DFT results

crystal	symmetry	system	functional	remark	γ_surf [J/m²]
YCuAs2(100) slab	#139	9.6 Å thick layer	GGA-PBEsol	-	1.32
VMn2As(110) slab	#225	12.0 Å thick layer	GGA-PBEsol	doubtful	2.22
MgBe2N2(10-11) slab	#164	6.8 Å thick layer	r²SCAN	-	1.22
gamma-SrRh2As2(101) slab	-	7.6 Å thick layer	r²SCAN	-	0.83